compound	symmetry	case	functional	remark	result
V6GeSi	Pm-3	no spin	DFT-r2SCAN	-	calculated band gap E_g 0.00 eV
Ca3Cu2Al7	R-3m	(10-11) surface	DFT-r2SCAN	-	specific surface energy 1.07 J/m^2
Ga2Cu3Pd4	#139	V_Ga× center, Ga-rich limit	DFT-r2SCAN	-	defect formation energy 1.36 eV
Al5CuZr2	#55	-	DFT-r2SCAN	-	average energy of a set of vacancies 1.74 eV
SnPb3Te4	#123	V_Te× center, Te-rich limit	r2SCAN+rVV10	-	defect formation energy 2.30 eV
Ti3VC4	Cmmm	-	DFT-PBEsol	-	shear modulus 206 GPa; Young's modulus of elasticity 498 GPa
VTaHfN	#129	-	DFT-r2SCAN	-	V/N 13.9 Å^3/atom
chalcopyrite cadmium tin phosphide	#122	-	DFT-r2SCAN	-	shear modulus 31.5 GPa; Young's modulus of elasticity 81.4 GPa
TiHfCN	#160	-	r2SCAN+rVV10	-	formation energy per atom -1.55 eV/atom
InGeO2	#166	-	DFT-r2SCAN	-	formation energy per atom -1.22 eV/atom
ScCu2Al	Fm-3m	-	DFT-r2SCAN	-	V/N 14.6 Å^3/atom
Al8In24AsP31	#160	-	r2SCANh	-	formation energy per atom -0.48 eV/atom
BiPtBa	#62	(2 1 0) face	r2SCAN+rVV10	-	specific surface energy 0.69 J/m^2
VNiB	Pnma	(112) surface, no spin	DFT-r2SCAN	-	work function Φ 4.78 eV
Cd7CaRb24I40	#119	-	HSEsol	-	calculated E_gap with SO coupling 3.46 eV; density 4.19 g/cm^3; energy relative to competing phases 27 meV/atom
Rh3TiZr2	#123	-	DFT-r2SCAN	-	net spin moment 0.00 Bohr magnetons per atom
Mo5Nb2Ti5	#12	(1 0 1) face	DFT-r2SCAN	-	work function Φ 4.55 eV
AlFeMn	#62	-	DFT-r2SCAN	-	formation energy per atom -0.21 eV/atom
CoRh3Al10	P63/mmc	(11-20) surface, no spin	DFT-r2SCAN	-	work function Φ 4.30 eV
Ni7B3	#186	(10-10) face, without spin polarization	DFT-r2SCAN	-	work function Φ 4.88 eV
Zn2SrK2O4	#52	-	DFT-r2SCAN	-	bulk modulus 68 GPa
Te17Se12	#1	-	a search for surface states (r2SCAN+rVV10)	may differ on a face or cut of like energy	calculated energy range of the band gap covered by surface states 0.67 eV
FeCd6O8	#139	(1 1 2) face	DFT-r2SCAN	-	ΔE_H* (anion site) -2.00 eV
CdMg3S4	#121	(1 0 3) face	r2SCAN+rVV10	-	specific surface energy 0.90 J/m^2
Ga2ZnSiAs4	#121	-	DFT-r2SCAN	-	V/N 22.1 Å^3/atom
BiSnKCs	#57	(2 3 0) face	r2SCAN+rVV10	-	specific surface energy 0.35 J/m^2
InBiS	#12	-	the study of doping limits (r2SCAN+rVV10, against HSE06's band edges)	-	n-type doping limit below the CBM -0.33 eV; p-type Fermi level limit above E_v -0.17 eV; max(n-type doping limit below CBM, p-type doping limit above VBM) -0.17 eV
SnGa2Te	#122	(1 0 2) face	r2SCAN+rVV10	-	specific surface energy 0.65 J/m^2
SrSbF5	#57	-	a fit to the RPA's screening (on r2SCAN's bands)	-	inverse screening radius 1.39 Å⁻¹
Sn11AuBa4O16	#1	(0 0 1) face	DFT-r2SCAN	-	specific surface energy 0.27 J/m^2
CuNa4TeO6	#13	(1 0 -1) face	DFT-r2SCAN	-	specific surface energy 0.76 J/m^2
Mn2Cs3Br7	#139	-	DFT-HSE06	-	calculated smallest direct gap 4.66 eV